DFT results

GaAl$_{2}$BN$_{4}$ (space group I$\bar{4}$, #82), at 8 GPa by PBEsol (remark: without LO-TO splitting) => highest zone-center phonon 821 cm-1
AgCu$_{2}$Ti (space group I$\bar{4}$m2, #119) by PET-OMat-S (machine-learned potential) (remark: without LO-TO splitting) => highest zone-center phonon 242 cm-1
Sn$_{2}$Pb$_{3}$Se$_{2}$Te$_{3}$ (space group R3m, #160) by PBEsol (remark: without LO-TO splitting) => highest zone-center phonon 141 cm-1
CaRhCoP$_{2}$ (space group I$\bar{4}$m2, #119), +1.5% shear strain between [110] and [001] by MACE-MPA-0 (machine-learned potential) (remark: without LO-TO splitting) => highest zone-center phonon 339 cm-1